Compound	Symmetry	Functional	Cell volume per atom [Å3/atom]
ScIrSi	Pnma	DFT-r2SCAN	16